First-principles data

crystal  symmetry  functional  remark  result  experiment
tetragonal Y2CrPt3Si4  P-4m2  r²SCAN  -  states at the Fermi level 0.29 per eV per atom  -
cubic Co2BeGe  Fm-3m  r²SCAN  -  interband ε2 (3 eV) 10; interband ε2 (5 eV) 9.1  -
monoclinic RbPaAt6  C2/m  r2SCAN+rVV10  -  nearest neighbours (Pa–At) 3.02 Å; nearest neighbours (Rb–At) 3.77 Å  -
triclinic C16H12CdN10O6  P-1  r2SCAN+rVV10  -  energy above hull 473 meV/atom; cohesive energy 4.85 eV/atom; density 1.94 g/cm³  -
monoclinic RbHgF2  Pm  r²SCAN  -  energy above hull 56 meV/atom; cohesive energy 2.80 eV/atom; density 5.81 g/cm³; formation energy with spin-orbit coupling -2.054 eV/atom  -
orthorhombic Mg2Pd2Ga  Immm  r²SCAN  -  shear modulus 31.3 GPa; Young's modulus 84.3 GPa; Poisson ratio 0.35; density 6.35 g/cm³; hydrostatic bulk modulus 87.0 GPa; universal anisotropy index 2.4  -
tetragonal Sc3InGa2  P4/mmm  r²SCAN  -  quadrupole coupling size (Ga) 35.5 MHz; highest NQR line (Ga) 17.7 MHz  -
trigonal LaZn2P2  P-3m1  r²SCAN  -  mean interband ε2 from 800 to 2500 nm 6.8  -
C4H16N10O6Se  P-1  HSE06  -  computed band gap 4.4 eV  -
monoclinic Cs2GeS3  C2/m  r2SCAN+rVV10  -  electron mass (at 22° from [101]) 1.3 m_e; electron mass (along b) 2.9 m_e; electron mass (along [10−1]) 3.7 m_e  -
orthorhombic Bi(SeO3)Br  P212121  r²SCAN  -  volume 20 Å³/atom  -
tetragonal MoAlSb  I4mm  r²SCAN  -  reflectance (450 nm) 51 %; reflectance (550 nm) 53 %; reflectance (633 nm) 52 %; reflectance (650 nm) 51 %  -
trigonal Tl2TcCl6  P-3m1  r2SCAN+rVV10  -  electron mass (in the ab plane) 2.2 m_e  -
rock salt NaI  -  r2SCAN+rVV10  -  elastic constant (C11) 41.0 GPa; elastic constant (C12) 7.9 GPa; elastic constant (C44) 8.3 GPa  C11 29.31 GPa (single crystal, 293 K, ultrasonic), C12 8.9 GPa (NaCl type, single crystal, 298 K), C44 7.33 GPa (cubic, single crystal)
La(OH)Br2  P21/m  r2SCAN+rVV10  -  hole mass (along b) 0.88 m_e; hole mass (at 11° from c) 1.6 m_e; hole mass (at 11° from the normal to the bc plane) 2.2 m_e  -
monoclinic C4H12AgNSe5  Cc  r2SCAN+rVV10  -  electron mass (at 2° from c) 0.54 m_e; electron mass (along b) 5.2 m_e; electron mass (at 2° from the normal to the bc plane) 14 m_e  -
tetragonal Sr2SmCu2TaO8  P4/mmm  r²SCAN  -  shear modulus 80.5 GPa; Young's modulus 205 GPa; Poisson ratio 0.27; density 7.14 g/cm³; hydrostatic bulk modulus 143 GPa; universal anisotropy index 0.85  -
tetragonal Mg3ZrPd12  P4/mmm  r²SCAN  -  absorption of a small sphere in water (400 to 700 nm) 15 μm²/μm³; absorption of a small sphere in water (700 to 1350 nm) 6.4 μm²/μm³  -
trigonal TlPu2Br6  P-31m  r2SCAN+U  -  mean Bader charge (Tl) 0.75 e; mean Bader charge (Pu) 1.75 e; mean Bader charge (Br) -0.71 e  -
Ni5Ga2Sb  I4/mmm  r²SCAN  -  nearest neighbours (Ni–Ga) 2.45 Å; nearest neighbours (Ni–Ni) 2.63 Å; nearest neighbours (Ni–Sb) 2.63 Å  -
monoclinic Na2MgSnSe4  C2  HSE06  -  computed band gap 2.4 eV  -
hexagonal SrAg6Ga4  P-6m2  r²SCAN  metallic, and in good metals electrons carry most of the heat  bulk over shear modulus 3.43; longitudinal sound speed 3.67 km/s; transverse sound speed 1.68 km/s; mean sound speed 1.89 km/s; Debye temperature 211 K; minimum lattice thermal conductivity 0.55 W/(m K)  -
orthorhombic La3Ir4Ge4  Immm  r²SCAN  -  mean interband ε2 from 800 to 2500 nm 31  -
cubic Bi2MnSe4  Fd-3m  r2SCAN+rVV10  -  nearest neighbours (Mn–Se) 2.54 Å; nearest neighbours (Bi–Se) 2.93 Å  -